Simulation summary

| Crystal | Symmetry | Case | Functional | Remark | Electronic DOS in a window of about ±0.4 eV centered on the Fermi energy [states/eV per atom] |
|---|---|---|---|---|---|
| Mo₅B₂Si | No. 140 | under 10 GPa | PBE | - | 0.584 |
| ordered NbWS₃.₅Se₀.₅ | No. 156 | [11̄00] axis strained uniaxially by -1.5% | PBE+D3(BJ) | doubtful | 0.362 |